Calculated properties

* (111̄)-oriented RuCu₂O₅ surface (C2/m), outermost layer O, subsurface a half-occupied layer of Cu and O: r2SCAN local moment on the copper atoms nearest the surface 0.19 μ_B
* Ca3MnFe2O8 (P21), (100) surface, ending in half a plane of O over O: r2SCAN+U local moment on the iron atoms nearest the surface 3.67 μ_B, local moment on the manganese atoms nearest the surface 2.42 μ_B
* (110)-oriented Al₈Cr₄La surface (I4/mmm), outermost layer a half-occupied layer of LaCr₂, subsurface 2 Al: r2SCAN local moment on the chromium atoms nearest the surface 3.52 μ_B
* LaMnIrSi2 (I-4m2), (001) surface, ending in half a plane of La over Si: r2SCAN local moment on the manganese atoms nearest the surface 3.22 μ_B
* (100)-oriented FeTi₅Sb₂ surface (I4/mcm), outermost layer Ti, subsurface Sb: r2SCAN local moment on the iron atoms nearest the surface 1.14 μ_B
* (001)-oriented β-CuNa₂P₂O₇ surface, outermost layer a half-occupied layer of CuO₂, subsurface O: r2SCAN local moment on the copper atoms nearest the surface 0.65 μ_B
* (010)-oriented Fe₅K₁₇O₁₆ surface (Cm), outermost layer K, subsurface K and O: r2SCAN+U local moment on the iron atoms nearest the surface 3.69 μ_B
* (103̄)-oriented Ni₉CuO₁₀ surface (P1̄), outermost layer Ni9CuO10, subsurface Ni9CuO10: r2SCAN+U local moment on the nickel atoms nearest the surface 1.64 μ_B, local moment on the copper atoms nearest the surface 0.62 μ_B
* (110)-oriented D03 CoFe₃ surface (Fm3̄m), outermost layer CoFe3, subsurface CoFe3: r2SCAN local moment on the iron atoms nearest the surface 2.99 μ_B, local moment on the cobalt atoms nearest the surface 1.95 μ_B
* (032)-oriented SnCuF₆ surface (P1̄), outermost layer 3 F, subsurface CuSn: r2SCAN local moment on the copper atoms nearest the surface 0.69 μ_B
* (010)-oriented Co₂N surface (Pnnm), outermost layer a half-occupied layer of N, subsurface Co: r2SCAN local moment on the cobalt atoms nearest the surface 1.42 μ_B
* (100)-oriented Al₂Np surface (Fd3̄m), outermost layer a half-occupied layer of Al, subsurface Np: r2SCAN local moment on the neptunium atoms nearest the surface 4.07 μ_B
* (110)-oriented Fe₂Sr₂LiN₃ surface (C2/c), outermost layer FeN, subsurface Sr: r2SCAN local moment on the iron atoms nearest the surface 2.59 μ_B
* (101)-oriented Pd₂CeAs₂ surface (I4/mmm), outermost layer As, subsurface Pd: r2SCAN local moment on the cerium atoms nearest the surface 1.00 μ_B
* CoTiO3 (R-3), (10-11) surface, ending in O over Co: r2SCAN+U local moment on the cobalt atoms nearest the surface 2.45 μ_B
* (103)-oriented Magnéli phase V₇O₁₃ surface, outermost layer a half-occupied layer of O, subsurface a half-occupied layer of O and O: r2SCAN local moment on the vanadium atoms nearest the surface 0.87 μ_B
* (101)-oriented rutile-type MnF₂ surface, outermost layer F, subsurface Mn: r2SCAN+U local moment on the manganese atoms nearest the surface 4.12 μ_B
* Cr2SiO4 (Fddd), (111) surface, ending in Cr over O: r2SCAN+U local moment on the chromium atoms nearest the surface 2.96 μ_B
* (001)-oriented AlFe₂B₂ surface (Cmmm), outermost layer a half-occupied layer of Fe, subsurface AlB₂: r2SCAN local moment on the iron atoms nearest the surface 2.31 μ_B
* (100)-oriented orthorhombic CrYO₃ surface, outermost layer 2 O, subsurface Y: r2SCAN+U local moment on the chromium atoms nearest the surface 2.27 μ_B
* (001)-oriented Os₄Sr₇O₁₉ surface (C2/m), outermost layer Sr, subsurface O: r2SCAN local moment on the osmium atoms nearest the surface 0.56 μ_B
* (110)-oriented Fe₃Sr₂O₃Se₂ surface (Pbam), outermost layer a half-occupied layer of Fe, subsurface Se: r2SCAN local moment on the iron atoms nearest the surface 2.91 μ_B
* (101̄1)-oriented MoLa₃O₆ surface (R3̄), outermost layer a half-occupied layer of Mo, subsurface O: r2SCAN+U local moment on the molybdenum atoms nearest the surface 1.25 μ_B
* (103)-oriented RhSr₂O₄ surface (I4₁/acd), outermost layer SrO (out of Sr₂RhO₂), subsurface O, SrRhO (out of Sr₂RhO₂), O, O, Sr₂RhO₂, O, O, Sr₂RhO₂ and O: r2SCAN local moment on the rhodium atoms nearest the surface 0.59 μ_B
* (001)-oriented Fe₂YSi₂ surface (I4/mmm), outermost layer a half-occupied layer of Y, subsurface Si: r2SCAN local moment on the iron atoms nearest the surface 2.56 μ_B
* AlB2-type CrB2 (P6/mmm), (10-10) surface, ending in half a plane of Cr over B: r2SCAN local moment on the chromium atoms nearest the surface 1.92 μ_B
* (100)-oriented Os₄CeB₄ surface (P4₂/n), outermost layer B, subsurface B and Os: r2SCAN local moment on the cerium atoms nearest the surface 0.83 μ_B
* (111)-oriented tetragonal CuMnAs surface (P4/nmm), outermost layer As, subsurface Mn: r2SCAN local moment on the manganese atoms nearest the surface 4.10 μ_B
* (100)-oriented ZnCo₂Ge surface (Fm3̄m), outermost layer a half-occupied layer of ZnGe, subsurface 2 Co: r2SCAN local moment on the cobalt atoms nearest the surface 1.19 μ_B
* V5CrSi2 (P-4m2), (110) surface, ending in half a plane of Si over 2 V: r2SCAN local moment on the chromium atoms nearest the surface 1.84 μ_B
* (101̄0)-oriented MnK₆S₄ surface (P6₃mc), outermost layer K, subsurface 2 K: r2SCAN+rVV10 local moment on the manganese atoms nearest the surface 4.19 μ_B
* (101̄)-oriented NiAg₂SrF₆ surface (P2₁/c), outermost layer F, subsurface F, F and Ag: r2SCAN+U local moment on the nickel atoms nearest the surface 1.72 μ_B